According to PBEsol, Ni9Al2Ge [P4/mmm] has a maximum atom-resolved spin moment of 0.234 Bohr magnetons.